Computed values

Within optB88-vdW//r²SCAN+rVV10, MoCl5 adsorbed on a full inhibitor layer of butyltrihydroxysilane (bound by Si(nBu)(OH)3 + H* → SiC4H11O2* + H2O; 2.8 per nm²), less one molecule per cell, on amorphous SiO2 with 4.1 OH/nm² (supercell area of 1.45 nm²) (remark: not checked against measurements; one patch of a glass that a learned potential made; the slab has a lower form) is found to have a non-dissociative adsorption energy (negative if bound) of -1.54 eV.

Within r²SCAN+rVV10, bis(acetylacetonato)dioxomolybdenum adsorbed on a full inhibitor layer of aniline (bound by aniline → C6H6N* + ½ H2; 2.6 per nm²), less one molecule per cell, on bare Mo(110) (1.54 nm² cell) (remark: not checked against measurements) is found to have a non-dissociative adsorption energy (negative if bound) of -5.44 eV.

Dicarbonyl(cyclopentadienyl)(ethyl)ruthenium adsorbed on a full inhibitor layer of bis(dimethylamino)dimethylsilane (bound by SiMe2(NMe2)2 → SiC6H17N2* + ½ H2; 1.9 per nm²) on bare Ru(0001) surface (supercell area of 1.57 nm²) was studied in rev-vdW-DF2//r²SCAN+rVV10 (remark: not checked against measurements), where its non-dissociative adsorption energy (negative if bound) equals -0.52 eV.

HfCl4 adsorbed on a full inhibitor layer of ethanol (bound by EtOH → C2H5O* + ½ H2; 6.7 per nm²), less one molecule per cell, on bare W(110) surface (supercell area of 1.48 nm²) was studied in rev-vdW-DF2//r²SCAN+rVV10 (remark: not checked against measurements; it binds more strongly between the inhibitors; the reference layer relaxed to a lower form), where its non-dissociative adsorption energy (negative if bound) equals -0.33 eV.

H2 adsorbed on TiN(111), with a full layer of O in the places of the next N, and H on one O in three, carrying the product of O-H* + MoO2Cl2 → O-MoO2Cl* + HCl (0.93 nm² cell) was studied in r²SCAN+rVV10 (remark: not checked against measurements; includes a surface proton's move), where its non-dissociative adsorption energy (negative if bound) equals -0.11 eV.

Within optB88-vdW//r²SCAN+rVV10, Mo(CO)6 adsorbed on a full inhibitor layer of 1,3-dimethylimidazol-2-ylidene (bound by IMe → IMe*; 0.9 per nm²) on amorphous Al2O3 with 7.2 OH/nm² (supercell area of 1.11 nm²) (remark: not checked against measurements; one patch of a glass that a learned potential made; the slab has a lower form) is found to have a non-dissociative adsorption energy (negative if bound) of -1.00 eV.

(cyclopentadienyl)tris(dimethylamido)hafnium adsorbed on a full inhibitor layer of acetylacetone (enol) (bound by Hacac + NH2* → C5H7O2* + NH3; 3.4 per nm²), less one molecule per cell, on amorphous Si3N4 with 4.3 NH2 and 4.3 NH per nm² (1.16 nm² cell) was studied in HSE06-D3(BJ)//r²SCAN+rVV10 (remark: not checked against measurements; one patch of a glass that a learned potential made; the slab has a lower form), where its non-dissociative adsorption energy (negative if bound) equals -0.88 eV.

Within r²SCAN+rVV10, MoO2Cl2 adsorbed on CoSi2(111) terminating in a Si-Co-Si sandwich layer, without adsorbates (supercell area of 1.10 nm²) (remark: not checked against measurements; the adsorbed molecule has a nearly broken bond) is found to have a non-dissociative adsorption energy (negative if bound) of -3.43 eV.

Within rev-vdW-DF2//r²SCAN+rVV10, tetrakis(dimethylamido)hafnium adsorbed on a full inhibitor layer of acetic acid (bound by AcOH + OH* → C2H3O2* + H2O; 4.5 per nm²), less one molecule per cell, on hydroxylated m-ZrO2(-111) surface (4.5 bridging OH/nm²) (supercell area of 1.33 nm²) (remark: not checked against measurements) is found to have a non-dissociative adsorption energy (negative if bound) of -0.78 eV.

Within r²SCAN+rVV10, (cyclopentadienyl)tris(dimethylamido)hafnium adsorbed on a full inhibitor layer of 3-hexyne (bound by hexyne + H* → C6H11*; 2.5 per nm²) on amorphous HfO2 with 6.7 OH/nm² (supercell area of 1.19 nm²) (remark: not checked against measurements; one patch of a glass that a learned potential made) is found to have a non-dissociative adsorption energy (negative if bound) of -0.77 eV.

Within r²SCAN+rVV10, bis(ethylcyclopentadienyl)ruthenium adsorbed on a full inhibitor layer of trichloro(propyl)silane (bound by Si(nPr)Cl3 → SiC3H7Cl2* + Cl*; 2.0 per nm²), less one molecule per cell, on bare Cu(111) surface (supercell area of 1.48 nm²) (remark: not checked against measurements) is found to have a non-dissociative adsorption energy (negative if bound) of -1.28 eV.

Within HSE06-D3(BJ)//r²SCAN+rVV10, SiHCl3 adsorbed on H-terminated Si(100)-(2×1), one H per surface dimer atom (supercell area of 1.18 nm²) (remark: not checked against measurements) is found to have a non-dissociative adsorption energy (negative if bound) of -0.46 eV.